DFT results

According to r2SCAN, a-HfO2 with a Ni3Zr metal gate (remark: a learned potential made the glass) has a vacuum WF of the gate electrode with the dielectric removed of 3.71 eV and a work of separation with slabs frozen at the interface geometry of 3.14 J/m^2.
According to r²SCAN+rVV10, P212121 As2O5(100) on F-43m ZrCoBi(100) has a work of separation W_sep of 2.78 J/m^2, a closest atomic contact across the interface of 1.87 Å and a potential step due to the interface dipole of 3.73 eV.
According to r²SCAN+rVV10, a film of tetragonal Ti4O5(001) on α-W(100) has a work of separation W_sep of 4.21 J/m^2, a closest atomic contact across the interface of 2.11 Å and a contact potential difference V_CPD of -2.17 eV.
At the r²SCAN+rVV10 with HSE06 band edges level, cubic Ca3SnO(110) deposited on cubic PbTe(100) shows a valence band offset (Ca3SnO relative to PbTe) of 1.55 eV and a conduction band offset (Ca3SnO relative to PbTe) of 1.41 eV.
According to r²SCAN+rVV10, P-6m2 TaN(11-20) on R-3c Al2O3(01-12) (remark: this method failed a lab check: work of separation) has a work of separation W_sep of 1.85 J/m^2.
According to r²SCAN+rVV10, a film of hexagonal NdGa2(10-12) on B32 LiGa(100), coincidence cell 3 has a work of separation W_sep of 1.93 J/m^2, a closest atomic contact across the interface of 2.60 Å and a contact potential difference V_CPD of 0.396 eV.
According to a dielectric-dependent hybrid + spin-orbit coupling, β-In0.25Ga1.75O3/β-Al0.75In0.25GaO3 on β-Ga2O3(010) (remark: this method failed a lab check: barrier for holes) has a valence band offset (β-In0.25Ga1.75O3 relative to β-Al0.75In0.25GaO3) of -0.0368 eV.
At the r²SCAN+rVV10 level, a film of tetragonal TaTe4(100) on cubic SiC2N4(100) shows a closest atomic contact across the interface of 2.67 Å and a potential step due to the interface dipole of -2.25 eV.